The C$_{O}$–Ge$_{Al}$ complex in alpha-Al$_2$O$_3$ (ground-state configuration in each charge state) was studied in DFT-HSE06 (remark: the supercell may bias an open shell's anisotropy; not checked against measurements), where its Fermi level above E$_V$ at which the stable charge state changes between 0 and -1, for a hydrostatic volume change of -1.5% equals 4.484 eV, its Fermi level above E$_V$ at which the stable charge state changes between 0 and -1, for a hydrostatic volume change of +1.5% equals 4.382 eV, its Fermi level above E$_V$ at which the stable charge state changes between 0 and -1, with -2% biaxial strain in the (001) plane equals 4.500 eV, its Fermi level above E$_V$ at which the stable charge state changes between 0 and -1, with +2% biaxial strain in the (001) plane equals 4.167 eV, its thermodynamic transition level (0/-1) relative to the valence band maximum, uniaxial stress along [100] giving -1% strain, energetically preferred orientation equals 4.441 eV and its thermodynamic transition level (0/-1) relative to the valence band maximum, uniaxial stress along [100] giving +1% strain, energetically preferred orientation equals 4.378 eV.
Pd on In's site in zinc-blende InP (space group F-43m) (in its lowest form at each charge) was studied in DFT-HSE06 (remark: the spin is unsure), where its Fermi level above E$_V$ at which the stable charge state changes between 0 and -1, for a hydrostatic volume change of -1.5% equals 0.706 eV, its Fermi level above E$_V$ at which the stable charge state changes between 0 and -1, for a hydrostatic volume change of +1.5% equals 0.714 eV, its charge transition level ε(0/-1) relative to the VBM at -2% biaxial strain in the (001) plane, most favorable defect orientation equals 0.530 eV, its charge transition level ε(0/-1) relative to the VBM at +2% biaxial strain in the (001) plane, most favorable defect orientation equals 0.517 eV, its thermodynamic transition level (0/-1) relative to the valence band maximum, uniaxial stress along [110] giving -1% strain, energetically preferred orientation equals 0.642 eV and its thermodynamic transition level (0/-1) relative to the valence band maximum, uniaxial stress along [110] giving +1% strain, energetically preferred orientation equals 0.627 eV.
Within DFT-HSE06, the Hf$_{Al}$–Mg$_{Al}$ complex in wurtzite AlN (ground-state configuration in each charge state) (remark: not checked against measurements) is found to have a Fermi level above E$_V$ at which the stable charge state changes between 0 and -1, for a hydrostatic volume change of -1.5% of 5.381 eV, a Fermi level above E$_V$ at which the stable charge state changes between 0 and -1, for a hydrostatic volume change of +1.5% of 5.301 eV, a Fermi level above E$_V$ at which the stable charge state changes between 0 and -1, with -2% biaxial strain in the (001) plane of 5.511 eV, a Fermi level above E$_V$ at which the stable charge state changes between 0 and -1, with +2% biaxial strain in the (001) plane of 5.150 eV, a thermodynamic transition level (0/-1) relative to the valence band maximum, uniaxial stress along [100] giving -1% strain, energetically preferred orientation of 5.378 eV and a thermodynamic transition level (0/-1) relative to the valence band maximum, uniaxial stress along [100] giving +1% strain, energetically preferred orientation of 5.312 eV.
Within DFT-HSE06, the Ca$_{Ga}$–Mg$_{Ga}$ complex in β-Ga$_2$O$_3$ (space group C2/m) (ground-state configuration in each charge state) (remark: the pair may not be bound; the supercell may bias an open shell's anisotropy; not checked against measurements) is found to have a Fermi level above E$_V$ at which the stable charge state changes between -1 and -2, for a hydrostatic volume change of -1.5% of 1.147 eV, a Fermi level above E$_V$ at which the stable charge state changes between -1 and -2, for a hydrostatic volume change of +1.5% of 1.158 eV, a Fermi level above E$_V$ at which the stable charge state changes between -1 and -2, with -2% biaxial strain in the (001) plane of 1.158 eV, a thermodynamic transition level ε(-1/-2) relative to the valence band maximum, uniaxial stress along [100] giving -1% strain of 1.154 eV and a thermodynamic transition level ε(-1/-2) relative to the valence band maximum, uniaxial stress along [100] giving +1% strain of 1.148 eV.
Sc on Ga's site next to interstitial N in wurtzite GaN (space group P63mc) (in its lowest form at each charge) was studied in DFT-HSE06 (remark: not checked against measurements), where its Fermi level above E$_V$ at which the stable charge state changes between 0 and -1, for a hydrostatic volume change of -1.5% equals 2.399 eV, its Fermi level above E$_V$ at which the stable charge state changes between 0 and -1, for a hydrostatic volume change of +1.5% equals 2.373 eV, its Fermi level above E$_V$ at which the stable charge state changes between 0 and -1, with +2% biaxial strain in the (001) plane equals 2.224 eV, its thermodynamic transition level (0/-1) relative to the valence band maximum, uniaxial stress along [100] giving -1% strain, energetically preferred orientation equals 2.363 eV and its thermodynamic transition level (0/-1) relative to the valence band maximum, uniaxial stress along [100] giving +1% strain, energetically preferred orientation equals 2.313 eV.
The Sb$_{Si}$–C$_{i}$ complex in diamond cubic Si (ground-state configuration in each charge state) was studied in DFT-HSE06, where its Fermi level above E$_V$ at which the stable charge state changes between +1 and 0, for a hydrostatic volume change of -1.5% equals 0.634 eV, its Fermi level above E$_V$ at which the stable charge state changes between +1 and 0, for a hydrostatic volume change of +1.5% equals 0.669 eV, its charge transition level ε(+1/0) relative to the VBM at -2% biaxial strain in the (001) plane, most favorable defect orientation equals 0.494 eV, its charge transition level ε(+1/0) relative to the VBM at +2% biaxial strain in the (001) plane, most favorable defect orientation equals 0.543 eV, its thermodynamic transition level (+1/0) relative to the valence band maximum, uniaxial stress along [110] giving -1% strain, energetically preferred orientation equals 0.567 eV and its thermodynamic transition level (+1/0) relative to the valence band maximum, uniaxial stress along [110] giving +1% strain, energetically preferred orientation equals 0.625 eV.
Within DFT-HSE06, Ag on Zn's site next to interstitial H in zinc-blende ZnS (space group F-43m) (in its lowest form at each charge) (remark: the pair may not be bound; not checked against measurements) is found to have a Fermi level above E$_V$ at which the stable charge state changes between 0 and -2, for a hydrostatic volume change of -1.5% of 3.034 eV, a Fermi level above E$_V$ at which the stable charge state changes between 0 and -2, for a hydrostatic volume change of +1.5% of 3.054 eV, a charge transition level ε(0/-2) relative to the VBM at -2% biaxial strain in the (001) plane, most favorable defect orientation of 2.979 eV, a charge transition level ε(0/-2) relative to the VBM at +2% biaxial strain in the (001) plane, most favorable defect orientation of 2.963 eV, a thermodynamic transition level (0/-2) relative to the valence band maximum, uniaxial stress along [110] giving -1% strain, energetically preferred orientation of 2.996 eV and a thermodynamic transition level (0/-2) relative to the valence band maximum, uniaxial stress along [110] giving +1% strain, energetically preferred orientation of 3.018 eV.
Within DFT-HSE06, the C$_{N}$–C$_{N}$ complex in c-BN (ground-state configuration in each charge state) (remark: not checked against measurements) is found to have a Fermi level above E$_V$ at which the stable charge state changes between 0 and -1, for a hydrostatic volume change of -1.5% of 1.706 eV, a Fermi level above E$_V$ at which the stable charge state changes between 0 and -1, for a hydrostatic volume change of +1.5% of 1.672 eV, a charge transition level ε(0/-1) relative to the VBM at -2% biaxial strain in the (001) plane, most favorable defect orientation of 1.844 eV, a charge transition level ε(0/-1) relative to the VBM at +2% biaxial strain in the (001) plane, most favorable defect orientation of 1.569 eV, a thermodynamic transition level (0/-1) relative to the valence band maximum, uniaxial stress along [110] giving -1% strain, energetically preferred orientation of 1.774 eV and a thermodynamic transition level (0/-1) relative to the valence band maximum, uniaxial stress along [110] giving +1% strain, energetically preferred orientation of 1.661 eV.
Within DFT-HSE06, the Si$_{Hf}$–V$_{O}$ complex in hafnon (HfSiO$_4$) (ground-state configuration in each charge state) (remark: the supercell may bias an open shell's anisotropy; not checked against measurements) is found to have a Fermi level above E$_V$ at which the stable charge state changes between 0 and -1, for a hydrostatic volume change of -1.5% of 4.983 eV, a Fermi level above E$_V$ at which the stable charge state changes between 0 and -1, for a hydrostatic volume change of +1.5% of 4.647 eV, a thermodynamic transition level (0/-1) relative to the valence band maximum, uniaxial stress along [100] giving -1% strain, energetically preferred orientation of 4.977 eV and a thermodynamic transition level (0/-1) relative to the valence band maximum, uniaxial stress along [100] giving +1% strain, energetically preferred orientation of 4.751 eV.
Within DFT-HSE06, the Be$_{B}$–V$_{B}$ complex in cubic BAs (space group F$\bar{4}$3m) (ground-state configuration in each charge state) (remark: the spin is unsure; it may have changed its form; not checked against measurements) is found to have a Fermi level above E$_V$ at which the stable charge state changes between 0 and -1, for a hydrostatic volume change of -1.5% of 0.417 eV, a charge transition level ε(0/-1) relative to the VBM at -2% biaxial strain in the (001) plane, most favorable defect orientation of 0.427 eV and a charge transition level ε(0/-1) relative to the VBM at +2% biaxial strain in the (001) plane, most favorable defect orientation of 0.261 eV.
The Zr$_{La}$–O$_{i}$ complex in A-La$_2$O$_3$ (ground-state configuration in each charge state) was studied in DFT-HSE06 (remark: not checked against measurements), where its Fermi level above E$_V$ at which the stable charge state changes between +1 and -1, for a hydrostatic volume change of -1.5% equals 1.944 eV, its Fermi level above E$_V$ at which the stable charge state changes between +1 and -1, for a hydrostatic volume change of +1.5% equals 1.903 eV, its Fermi level above E$_V$ at which the stable charge state changes between +1 and -1, with -2% biaxial strain in the (001) plane equals 1.858 eV, its Fermi level above E$_V$ at which the stable charge state changes between +1 and -1, with +2% biaxial strain in the (001) plane equals 1.892 eV, its thermodynamic transition level (+1/-1) relative to the valence band maximum, uniaxial stress along [100] giving -1% strain, energetically preferred orientation equals 1.914 eV and its thermodynamic transition level (+1/-1) relative to the valence band maximum, uniaxial stress along [100] giving +1% strain, energetically preferred orientation equals 1.930 eV.
Within DFT-HSE06, F on O's site next to Y on Ge's site in α-quartz GeO2 (space group P3121) (in its lowest form at each charge) (remark: not checked against measurements) is found to have a Fermi level above E$_V$ at which the stable charge state changes between 0 and -2, for a hydrostatic volume change of -1.5% of 5.124 eV, a Fermi level above E$_V$ at which the stable charge state changes between 0 and -2, for a hydrostatic volume change of +1.5% of 5.108 eV, a Fermi level above E$_V$ at which the stable charge state changes between 0 and -2, with -2% biaxial strain in the (001) plane of 5.134 eV, a Fermi level above E$_V$ at which the stable charge state changes between 0 and -2, with +2% biaxial strain in the (001) plane of 5.081 eV, a thermodynamic transition level (0/-2) relative to the valence band maximum, uniaxial stress along [100] giving -1% strain, energetically preferred orientation of 5.124 eV and a thermodynamic transition level (0/-2) relative to the valence band maximum, uniaxial stress along [100] giving +1% strain, energetically preferred orientation of 5.104 eV.